compound, symmetry, theory, calculated band-gap energy [eV], experiment
RuSe2 (ruthenium diselenide), "P4_2/mnm, #136", HSE12s, 0.0, RuSe2 (Pa-3): band gap 0.9 eV
AuSbO2, "P2_1/m, #11", AM05, 1.3, -